Simulation summary

H diffusion along the Σ3 (112)[1-10] symmetric tilt grain boundary in fcc Al by r²SCAN (remark: this method missed its lab check) → activation energy including any defect formation (along [1-10]) 0.13 eV, activation energy including any defect formation (along [11-1]) 0.29 eV, activation energy in the easiest direction minus the bulk's -0.09 eV, activation energy in the easiest direction minus the bulk's, plus the segregation energy -0.43 eV
Cl loss from adsorbed IrCl(CO)₃ to give Ir(CO)₃* and Cl* on the Al/Ir termination of IrAl(110) after preadsorption of 3.9 C₂H₅/nm², A = 1.02 nm² by RPBE//rev-vdW-DF2 (remark: the saddle has no imaginary mode on a rigid slab) → activation barrier from the adsorbed reactant 0.22 eV
silicon diffusion along the CSL heterointerface of Rh(111) and O-terminated low-quartz SiO₂(0001), near-coincidence 13:4 cell, rotated through 13.9°, SiO₂ layer under -1.5% and -1.5% in-plane strain by RPBE (remark: the same calculation in r2SCAN missed its lab check; an idealized interface; metastable, as the host can rebuild around the defect) → energy of the Si interstitial or interstitialcy above the most stable state of Si there 1.79 eV
ferroelectric orthorhombic HfO₂, Si_Hf–F_O complex, charge 0, spin 1/2, on the O site with 3 Hf at a mean 2.10 Å, about C1 symmetry, nucleus: Si with 3 O at 1.69 to 1.72 Å, part of the defect and with the most spin by r²SCAN on HSE06 geometries (remark: this charge is never the stable one; the electron may be partly the host's own) → net spin on the atom (in its Voronoi cell) 0.599 electrons
CH₂CHCCH(a) → CHCHCCH(a) + H(a) on the Ir(100) facet by rev-vdW-DF2 → C-H distance in the transition state (breaking bond) 1.54 Å, magnitude of the transition state's imaginary frequency (rigid slab) 787 cm-1, net Bader charge on the adsorbate in the transition state -0.51 e, zero-point correction to the forward barrier -0.14 eV
thermal (plasma-free) ALD of Ru on Ru(0001), Ru(CO)₅ + N₂O chemistry, doses: 10 Pa for 2 s then 100 Pa for 10 s, with 5 s purges by a mean-field microkinetic model on r²SCAN+rVV10//rev-vdW-DF2 (worse than guessing on published processes) (remark: this model missed its lab check; the model has no sink for the precursor's carbon, so any that stays limits growth; unlimited, CVD-like growth from an endless supply of gas, with solid C favoured) → net Ru growth per cycle (300 °C) 22000 atoms/nm²
AlV₂C (P6₃/mmc), vacancy-mediated migration of bismuth, substitutional on the Al site, paired with V_Al by r²SCAN (remark: this method missed its lab check; may not be converged with the cell's size; diffusion in real samples may be far faster) → activation energy of diffusion with equilibrium vacancies (against bulk Al) 3.22 eV
alpha-GaN, Gaᵢ–Cd_Ga complex, lowest formation energy configuration for each q by HSE06 (remark: not checked against measurements) → transition level above the valence band top at a hydrostatic volume change of -1.5% (+2/0) 2.797 eV, transition level above the valence band top at a hydrostatic volume change of +1.5% (+2/0) 2.712 eV, transition level above the valence band top at -2% biaxial strain in the (001) plane (+2/0) 2.611 eV, transition level above the valence band top at +2% biaxial strain in the (001) plane (+2/0) 2.713 eV, transition level above the valence band top at -1% strain under uniaxial stress along [100] in the most favourable orientation (+2/0) 2.694 eV, transition level above the valence band top at +1% strain under uniaxial stress along [100] in the most favourable orientation (+2/0) 2.723 eV
monoclinic ZrO₂, V_O–Y_Zr complex, charge 0, spin 1/2, on the O site with 3 Zr at a mean 2.09 Å, about C1 symmetry, nucleus: Zr with 6 O at 2.05 to 2.27 Å, 3.49 Å from the atom with the most spin by PBEsol on HSE06 geometries (remark: hardly checked against measurements for such a metal; the orbital term is left out, and may be large; the isotropic part lacks core polarization) → axial ⁹¹Zr hyperfine coupling b (A∥ = a + 2b) -11.8 MHz
extra lanthanum atom in a low-density model of amorphous SiO₂, ground-state site in each structural model, averaged over models by HSE06 on r²SCAN geometries (remark: not checked against measurements; the glass is a bond-switching model) → transition level above valence band (+2/+1) 2.78 eV, transition level above valence band (+1/0) 5.84 eV
ZrSiO4 (I41/amd), Li on Si's site by DD-RSH-CAM → distance from the Li atom to its nearest neighbour, O (charge 0) 1.76 Å, displacement of the Li atom from the lattice site (charge 0) 1.66 Å, distance from the Li atom to its nearest neighbour, O (charge -2) 1.78 Å, displacement of the Li atom from the lattice site (charge -2) 0.16 Å, distance from the Li atom to its nearest neighbour, O (charge -3) 1.81 Å, displacement of the Li atom from the lattice site (charge -3) 0.01 Å
amorphous ternary oxide containing indium and gallium in a mole ratio of 1 to 1, O atom (bonded to 3 In and 1 Ga at 1.84 to 2.32 Å), quenched structure 7, no defects by r²SCAN with semicore states (remark: such values missed their lab check; a learned potential made the glass) → quadrupole coupling C_Q of ¹⁷O -2.00 MHz